First-principles data

DFT-PBEsol gives SrAl2ZrO6 (R32) a V/N of 10 Å³/atom.
HSE06+D3(BJ) gives zirconium(IV) molybdate (C2/m, No. 12) (+0.8% uniaxial strain along [001]) a calculated minimum direct band gap of 4.454 eV.
hybrid DFT (HSE06) gives Ge2Te3 (P1, No. 1) (on the lattice of Sn2Te3) a calculated minimum direct band gap of 1.023 eV.
DFT-PBEsol gives ordered In0.2Ga0.4Al0.4P (I-4m2, No. 119) an a-axis lattice constant of 3.914 Å, a length of lattice vector c of 27.73 Å, a density ρ of 3.621 g/cm3, an average nearest-neighbor distance of 2.383 Å, a shortest bond length from Al to its first coordination sphere of 2.374 Å and a longest Al bond length in the first coordination shell of 2.377 Å.